Computed values

Ba2AgIn7 (C222), Zn substituting for In (site 1 of 5), 1 in 21 by DFT (r2SCAN) -> D(E) averaged from about 0.4 eV below to about 0.4 eV above EF 0.372 states/eV per atom
infinite-layer SrCuO2 (P4/mmm), Au substituting for Cu, 1 in 8 by hybrid DFT (HSE06) -> D(E) averaged from about 0.4 eV below to about 0.4 eV above EF 0.133 states/eV per atom